First-principles data

r2SCAN+rVV10 run on Hf5Si3(0001) (#193) finished: surface energy = 2.30 J/m²
r²SCAN run on Ag16PdTa15O48 (#148) finished: magnetic moment = 0.00 μB per atom
r2SCAN+rVV10 run on AgInSnSe4(1 1 0) (#82) (remark: a learned potential puts a cut that couldn't be used 0.12 J/m² lower) finished: semilocal electron affinity = 4.69 eV, semilocal ionisation energy = 5.79 eV
r²SCAN run on Mg4TiN4(1 0 -1) (#2) finished: ionization energy = 4.19 eV
HSE06 with spin-orbit coupling where it matters, at 300 K run on sinhalite (MgAlBO4) finished: density-of-states mass of the electrons in HSE06 = 0.47 mₑ
r2SCAN+rVV10 run on CsErZnTe3 (#63) finished: density = 5.88 g/cm³, energy above competing phases = -25 meV/atom; vs observed: density 5.916 g/cm³ (orthorhombic, 153 K, calculated from X-ray cell)
GGA-PBEsol run on orthorhombic Mo2NiB2 finished: shear modulus = 196 GPa, Young's modulus = 489 GPa
r2SCAN+rVV10 run on TiSnS3 (#62) finished: formation energy = -1.12 eV per atom
r²SCAN run on Heusler Pd2TiSn finished: volume = 16.6 Å³ per atom
r²SCAN run on ScAl3 (P63/mmc) finished: root-mean-square Fermi velocity = 6.32 10⁵ m/s, plasma frequency along a = 5.03 eV, plasma frequency along b = 5.03 eV, plasma frequency along c = 5.07 eV
HSE06, as a correction to r2SCAN+rVV10 run on BiOS(1 1 0) (#64) (remark: about 0.4 eV less on a face of like energy) finished: ionisation energy by HSE06 = 4.36 eV, electron affinity by HSE06 at the most stable face = 3.29 eV
r2SCAN+rVV10 run on Y4InSe6 (Cmcm) finished: elongation of the equilibrium shape = 1.12, flatness of the equilibrium shape = 1.019, share of the equilibrium shape on its main form of face = 43 %, mean surface energy of the equilibrium shape = 0.61 J/m², formation energy of a 5 nm particle = -1.738 eV per atom, sphericity of the equilibrium shape = 0.89